Simulation summary

LAK on r2SCAN+rVV10 geometries predicts that substitutionally Nb-doped HfS2 (P-3m1, 4.17% of Hf sites, 6.2×10²⁰ cm⁻³) (bulk layered crystal, periodic array of neutral dopants, at the undoped r2SCAN+rVV10 lattice, site symmetry 2/m, no spin-orbit coupling) (remark: not checked against measurements; another form is close in energy, and other methods may prefer it) has an average minority-spin Nb d-level energy in the conduction band above the valence-band edge of 1.66 eV, a bottom of the minority-spin niobium d level in the conduction band above the valence band edge of 1.50 eV, a top of the minority-spin Nb d level in the conduction band above the valence band edge of 1.74 eV, an electron filling of the minority-spin niobium d level within the conduction band of 0.0 % and a Nb character of the minority-spin Nb d resonance in the conduction band of 44 %.